DFT results

Task: estimate the GGA-PBEsol result for O-deficient orthorhombic Pca2_1 Hf$_{0.5}$Zr$_{0.5}$O$_2$ with uncompensated vacancies on 1.56% of the O sites ((111) film at 0% biaxial strain, one quasi-random Hf16Zr16O63 cell, uniform polarization reversal with the polar and spacer layers swapping roles) (remark: not checked against measurements).
Answer: ferroelectric switching barrier 58.9 meV per formula unit, energy of the polarization-reversed state with respect to the starting state, for a fixed dopant arrangement 7.8 meV per formula unit and ferroelectric polarization P$_s$ along c, half of the total reversal 2P_s 54.8 μC cm⁻²

Q: What does r2SCAN+rVV10 give for w-GaN:In with In at 8.33% of cation sites ((0001) film at +1% biaxial strain, one quasi-random Ga44In4N48 cell, uniform polarization reversal through the layered hexagonal structure) (remark: not checked against measurements)?
A: The ferroelectric switching barrier is 518.3 meV per formula unit, the energy of the polarization-reversed state with respect to the starting state, for a fixed dopant arrangement is 0.0 meV per formula unit and the ferroelectric polarization P$_s$ along c, half of the total reversal 2P_s is 127.5 μC cm⁻².

Task: estimate the GGA-PBEsol result for Mg-Hf co-doped wurtzite AlN with 8.33% Mg and 8.33% Hf on the cation sites ((0001) film at +2% biaxial strain, one quasi-random Al40Mg4Hf4N48 cell, uniform polarization reversal through the layered hexagonal structure) (remark: not checked against measurements).
Answer: ferroelectric switching barrier 162.3 meV per formula unit, energy of the polarization-reversed state with respect to the starting state, for a fixed dopant arrangement 1.8 meV per formula unit and ferroelectric polarization P$_s$ along c, half of the total reversal 2P_s 111.2 μC cm⁻²

Task: estimate the r²SCAN result for Zn-Zr co-doped wurtzite GaN with 8.33% Zn and 8.33% Zr on the cation sites ((0001) film at 0% biaxial strain, one quasi-random Ga40Zn4Zr4N48 cell, lowest unconstrained path found for polarization reversal in 48 formula units) (remark: not checked against measurements).
Answer: ferroelectric switching barrier 97.5 meV per formula unit

Q: What does r2SCAN+rVV10 give for wurtzite Al$_{0.67}$Sc$_{0.33}$N with 2.08% Hf on the cation sublattice and 2.08% C on the anion sublattice (stress-free, one quasi-random Al31Sc16HfCN47 cell, lowest unconstrained path found for polarization reversal in 48 formula units) (remark: not checked against measurements)?
A: The ferroelectric switching barrier is 65.3 meV per formula unit.

Q: What does GGA-PBEsol give for wurtzite-type Al$_{0.75}$Sc$_{0.25}$N containing 2.08 at.% substitutional arsenic on an anion basis (stress-free, one quasi-random Al36Sc12N47As cell, lowest unconstrained path found for polarization reversal in 48 formula units) (remark: not checked against measurements)?
A: The ferroelectric switching barrier is 65.6 meV per formula unit.

Task: estimate the HSE06 on r2SCAN+rVV10 geometries result for w-ZnO:Be with Be at 25% of cation sites ((0001) film at 0% biaxial strain, one quasi-random Zn36Be12O48 cell, uniform polarization reversal through the layered hexagonal structure) (remark: not checked against measurements).
Answer: ferroelectric switching barrier 232.7 meV per formula unit

Task: estimate the r2SCAN+rVV10 result for In-La co-doped wurtzite AlN with 16.7% In and 16.7% La on the cation sites (stress-free, one quasi-random Al32In8La8N48 cell, uniform polarization reversal through the layered hexagonal structure) (remark: not checked against measurements).
Answer: ferroelectric switching barrier 327.8 meV per formula unit, energy of the polarization-reversed state with respect to the starting state, for a fixed dopant arrangement 0.1 meV per formula unit and ferroelectric polarization P$_s$ along c, half of the total reversal 2P_s 117.4 μC cm⁻²

Q: What does HSE06 on r2SCAN+rVV10 geometries give for polar orthorhombic (Pca21) HfO2 with Se on 1.56% of the anion sites (stress-free, Hf32O63Se cell, lowest unconstrained path found for polarization reversal in 32 formula units) (remark: not checked against measurements)?
A: The ferroelectric switching barrier is 48.7 meV per formula unit.

Q: What does HSE06 on r2SCAN+rVV10 geometries give for Sn-substituted Pca2₁ ZrO$_2$, 6.25% of cation sites ((111) film at +2% biaxial strain, one quasi-random Zr30Sn2O64 cell, uniform polarization reversal with oxygen crossing the cation planes, through Pbcm) (remark: not checked against measurements)?
A: The ferroelectric switching barrier is 193.4 meV per formula unit.

Q: What does r2SCAN+rVV10 give for HfO$_2$:Mg (Pca2₁, 3.12% cation-site substitution, 1.56% of O sites vacant for charge balance) ((001) film at +2% biaxial strain, one quasi-random Hf31MgO63 cell, uniform polarization reversal with the polar and spacer layers swapping roles) (remark: not checked against measurements; the path passes a structure below both polar states)?
A: The ferroelectric switching barrier is 18.3 meV per formula unit.

Task: estimate the HSE06 on r2SCAN+rVV10 geometries result for Ga-Gd co-doped wurtzite AlN with 12.5% Ga and 12.5% Gd on the cation sites (stress-free, one quasi-random Al36Ga6Gd6N48 cell, lowest unconstrained path found for polarization reversal in 48 formula units) (remark: not checked against measurements).
Answer: ferroelectric switching barrier 62.7 meV per formula unit